Computed values

r2SCAN meta-GGA predicts that orthorhombic NiLi₂O₃ (No. 71) (remark: the magnetic order is undecided) has a net magnetic moment μ of 0.00 μB per atom.

r2SCAN meta-GGA gives tetragonal Th₂LaSiN₅ (No. 140) a net magnetic moment μ of 0.00 μB per atom.